Computed values

crystal & system & theory & result \\
\hline
the reactant complex of the gas-phase ligand exchange SiH2(CH2CH3)(N(CH3)2) + Zn(C2H5)2 → SiH(CH2CH3)2(N(CH3)2) + ZnH(C2H5) & singlet & ωB97X-D3(BJ) & Si-H distance (bond that the reaction breaks) 1.49 Å; Si-H Mayer bond order (bond that the reaction breaks) 0.96; Zn-C distance (bond that the reaction breaks) 1.99 Å; Zn-C Mayer bond order (bond that the reaction breaks) 0.96; Si-C distance (bond that the reaction forms) 3.48 Å; Si-C Mayer bond order (bond that the reaction forms) 0.03 \\
first transition state in the aqueous oxidation of the Si-H bond of SiH-H on an edge of a ten-atom cage cut from silicon and capped with H, as on a (100) face (a cluster model of silicon) by H2O2 with F⁻ & 3 further explicit waters, etchant at 1 mol/L, its parts already together, multistep oxidation; at this point: Si-O forms and 2 H transfers & B3LYP-D4/C-PCM & Si-H distance (bond to the leaving group) 1.486 Å; magnitude of the imaginary frequency 292 cm-1; Si-O distance (forming bond) 2.226 Å; angle between the forming bond and the bond to the leaving group 81 degrees \\
fifth transition state in the aqueous cleavage of the Si-H bond of SiH2(NH2)-H (a cluster model of hydrogen-rich nitride or polysilazane) by F⁻ & 3 further explicit waters, etchant at 1 mol/L, associative path; at this point: 2 H transfers & B3LYP-D4/C-PCM & Si-H distance (bond to the leaving group) 5.141 Å; magnitude of the imaginary frequency 1324 cm-1 \\
the fourth transition state in the aqueous cleavage of the Si-H bond of SiH(NH2)2-H (a cluster model of hydrogen-rich nitride or polysilazane) by water & 3 further explicit waters, in pure water, associative path; at this point: Si-O forms and 2 H transfers & B3LYP-D4/C-PCM & Si-H distance (bond to the leaving group) 1.494 Å; magnitude of the imaginary frequency 152 cm-1; Si-O distance (forming bond) 2.389 Å; angle between the forming bond and the bond to the leaving group 178 degrees \\
first intermediate in the aqueous cleavage of the Si-H bond of Si-H at a corner of a ten-atom cage cut from silicon and capped with H, as on a (111) face (a cluster model of silicon) by OH⁻ with N(CH3)4⁺ & 3 further explicit waters, etchant at 1 mol/L, its parts already together, associative path; at this point: adduct & B3LYP-D4/C-PCM & Si-H distance (bond to the leaving group) 1.489 Å; Si-O distance (new bond) 1.782 Å; angle between the new bond and the bond to the leaving group 98 degrees \\
first transition state in the aqueous oxidation of the Si-H bond of Si-H on the dimer of a nine-atom cage cut from Si(100) and capped with H (a cluster model of silicon) by ClO⁻ & 3 further explicit waters, etchant at 1 mol/L, multistep oxidation; at this point: Si-O forms & B3LYP-D4/C-PCM & Si-H distance (bond to the leaving group) 1.487 Å; magnitude of the imaginary frequency 75 cm-1; Si-O distance (forming bond) 2.277 Å; angle between the forming bond and the bond to the leaving group 82 degrees \\
the first transition state in the aqueous oxidation of the Si-H bond of Si-H at a corner of a ten-atom cage cut from silicon and capped with H, as on a (111) face (a cluster model of silicon) by H2O2 with F⁻ & 3 further explicit waters, etchant at 1 mol/L, its parts already together, multistep oxidation; at this point: Si-O forms and 2 H transfers & B3LYP-D4/C-PCM & Si-H distance (bond to the leaving group) 1.487 Å; magnitude of the imaginary frequency 111 cm-1; Si-O distance (forming bond) 2.389 Å; angle between the forming bond and the bond to the leaving group 78 degrees \\
second transition state in the aqueous oxidation of the Si-H bond of Si(OH)-H on an edge of a ten-atom cage cut from silicon and capped with H, as on a (100) face (a cluster model of silicon) by H2O2 with F⁻ & 3 further explicit waters, etchant at 1 mol/L, its parts already together, multistep oxidation; at this point: H-O forms, Si-H breaks, O-O breaks and H transfer & B3LYP-D4/C-PCM & Si-H distance (bond to the leaving group) 1.613 Å; magnitude of the imaginary frequency 630 cm-1 \\
intermediate in the aqueous cleavage of the Si-H bond of Si(SiH3)3-H (a cluster model of silicon) by HF2⁻ & 1 further explicit water, etchant at 1 mol/L, associative path; at this point: adduct & B3LYP-D4/C-PCM & Si-H distance (bond to the leaving group) 1.491 Å; Si-F distance (new bond) 1.934 Å; angle between the new bond and the bond to the leaving group 85 degrees \\
first transition state in the aqueous oxidation of the Si-H bond of Si(OH)3-H by H2O2 with F⁻ & 3 further explicit waters, etchant at 1 mol/L, its parts already together, multistep oxidation; at this point: Si-O forms and 3 H transfers & B3LYP-D4/C-PCM & Si-H distance (bond to the leaving group) 1.525 Å; magnitude of the imaginary frequency 544 cm-1; Si-O distance (forming bond) 1.836 Å; angle between the forming bond and the bond to the leaving group 176 degrees \\
second transition state in the aqueous cleavage of the Si-H bond of Si(SiH3)F2-H (a cluster model of silicon) by water (helped by H3PO4) & 3 further explicit waters, etchant at 1 mol/L, associative path; at this point: Si-H breaks and H transfer & B3LYP-D4/C-PCM & Si-H distance (bond to the leaving group) 1.684 Å; magnitude of the imaginary frequency 959 cm-1 \\
gas-phase insertion SiH(N(CH3)2)3 + SiCl2 → CH3N(CH3)Si(N(CH3)2)(SiHCl2)N(CH3)CH3 & - & ωB97X-D3(BJ) & Si-H distance (reacting bond in the first reactant) 1.49 Å; Si-H Mayer bond order (reacting bond in the first reactant) 0.97; Hirshfeld charge on the Si in the first reactant 0.41 e \\
ligand redistribution SiH$_{2}$ClCH$_{3}$(g) + BH$_{3}$(g) → SiH$_{3}$Cl(g) + BH$_{2}$CH$_{3}$(g) & - & ωB97X-D3(BJ) & Si-H distance (new bond in the first product) 1.48 Å; Si-H Mayer bond order (new bond in the first product) 0.95; Hirshfeld charge on the Si in the first product 0.34 e; B-C distance (new bond in the second product) 1.56 Å; B-C Mayer bond order (new bond in the second product) 1.16; Hirshfeld charge on the B in the second product 0.18 e \\
second transition state in the aqueous oxidation of the Si-H bond of SiH(GeH3)2-H (a cluster model of SiGe) by H2O2 with NH3 & 3 further explicit waters, etchant at 1 mol/L, its parts already together, multistep oxidation; at this point: H-O forms, Si-H breaks and O-O breaks & B3LYP-D4/C-PCM & Si-H distance (bond to the leaving group) 1.611 Å; magnitude of the imaginary frequency 648 cm-1 \\
the gas-phase oxidative addition RhH(PF3)3 + SiH2Cl2 → RhH2(SiHCl2)(PF3)3 & - & ωB97X-D3(BJ) & Si-H distance (broken bond, in the product) 2.41 Å; Si-H Mayer bond order (broken bond, in the product) 0.10; Rh-Si distance (new bond in the product) 2.33 Å; Rh-Si Mayer bond order (new bond in the product) 0.90; Rh-H distance (new bond in the product) 1.59 Å; Rh-H Mayer bond order (new bond in the product) 0.79 \\
fourth transition state in the aqueous cleavage of the Si-H bond of SiH(NH2)2-H (a cluster model of hydrogen-rich nitride or polysilazane) by HF2⁻ & 3 further explicit waters, etchant at 1 mol/L, associative path; at this point: H transfer & B3LYP-D4/C-PCM & Si-H distance (bond to the leaving group) 3.476 Å; magnitude of the imaginary frequency 822 cm-1 \\